[r2SCAN on HSE06 geometries] diamond cubic Si (space group Fd-3m), Mn at a substitutional site (MnSi), charge -1, spin 2, about Cs symmetry, nucleus: Si with 3 Si at 2.33 Å and 1 Mn at 2.43 Å, 2.43 Å from the atom with the most spin (remark: may be spin-contaminated): site spin magnetisation (Voronoi-cell integration) = 0.033 electrons